Calculated properties

Ta$_4$Ir$_5$ (#139) | DFT-HSE06 | calculated band gap 0.0 eV